{"compound": "Y3Ge2", "space_group": "P4/mbm", "method": "DFT (r2SCAN)", "CIELAB red–green component": 0.00, "CIE 1976 colour parameter b*": 3, "lowest of the three principal plasma energies [eV]": 1.79, "T_vis (daylight, 10 nm thick film) [%]": 28, "optical reflectance for 633 nm light [%]": 44, "reflectance contrast between polarisations at 633 nm [points]": 3}
{"compound": "Ho3SnN", "space_group": "Pm-3m", "system": "wavelength: 633, thickness: 10", "method": "DFT-PBEsol", "CIELAB red–green component": 0.00, "CIE 1976 colour parameter b*": -1, "CIELAB chroma": 1, "solar absorptance α_s (flat surface) [%]": 49, "T_vis (daylight, 10 nm thick film) [%]": 31, "spectral width of the hyperbolic region [eV]": 0.00}
{"compound": "La2BiO2", "space_group": "I4/mmm", "system": "wavelength: 555, thickness: 200", "method": "DFT-PBEsol", "CIELAB red–green component": -2, "CIE 1976 colour parameter b*": -17, "CIELAB chroma": 17, "solar absorptance α_s (flat surface) [%]": 54, "T_vis (daylight, 200 nm thick film) [%]": 27, "spectral width of the hyperbolic region [eV]": 1.49}
{"compound": "LiMgPtGe (lithium magnesium platinum germanide)", "space_group": "F-43m", "system": "wavelength: 633, thickness: 10", "method": "DFT-PBEsol", "CIELAB red–green component": -4, "CIE 1976 colour parameter b*": -19, "CIELAB chroma": 19, "solar absorptance α_s (flat surface) [%]": 41, "T_vis (daylight, 10 nm thick film) [%]": 57, "spectral width of the hyperbolic region [eV]": 0.00}
{"compound": "HfSBr", "space_group": "R3m", "system": "wavelength: 633, thickness: 10", "method": "DFT (r2SCAN)", "CIELAB red–green component": -2, "CIE 1976 colour parameter b*": -9, "CIELAB chroma": 10, "solar absorptance α_s (flat surface) [%]": 73, "T_vis (daylight, 10 nm thick film) [%]": 80, "spectral width of the hyperbolic region [eV]": 0.68}
{"compound": "Mg6GaGe2", "space_group": "Immm", "system": "wavelength: 1240, thickness: 10", "method": "r2SCAN+rVV10", "CIELAB red–green component": -1, "CIE 1976 colour parameter b*": -15, "CIELAB chroma": 15, "solar absorptance α_s (flat surface) [%]": 56, "T_vis (daylight, 10 nm thick film) [%]": 34, "spectral width of the hyperbolic region [eV]": 0.00}